Calculated properties

MnTlAs (P4/nmm) by r2SCAN meta-GGA => largest atomic moment 3.89 μB, magnetisation 0.00 T, size of the spin polarisation at Fermi level 0.0 %, lead of parallel spins over the best other order -364.5 meV per magnetic atom
Co3S4 (Fd-3m) by r2SCAN meta-GGA => density 4.81 g/cm³, energy above competing phases -43 meV/atom, cohesive energy 4.25 eV/atom [measured: density = 4.86 g/cm³ (linneite, cubic)]
zirconium monochloride (R-3m) by rev-vdW-DF2 => net magnetic moment 0.00 μB per atom
ZrCrP (P-62m) by r2SCAN meta-GGA => volume 15.3 Å³ per atom